DFT results

When YbNi₂As₂ (I4/mmm) (+2% biaxial strain in the (100) plane) is calculated with PBEsol, the energy relative to the unstrained cell is 8.105 meV/atom and the mean in-plane stress, positive in tension is 4.033 GPa.

We ran PET-OMAD-S (machine-learned potential) on Pt₄Ag₃Sn (I4/mmm) (-2.4% biaxial strain in the (110) plane) and found that its energy relative to the unstrained cell is 12.18 meV/atom and its mean in-plane stress, positive in tension is -5.032 GPa.

When In₇P₅As₂ (I-4m2) (+4.5% biaxial strain in the (100) plane) is calculated with PBEsol, the energy relative to the unstrained cell is 38.20 meV/atom and the mean in-plane stress, positive in tension is 4.943 GPa.

We ran r2SCAN on C₃Si (Pmma) (+1.5% biaxial strain in the (001) plane) and found that its energy relative to the unstrained cell is 6.826 meV/atom and its mean in-plane stress, positive in tension is 9.001 GPa.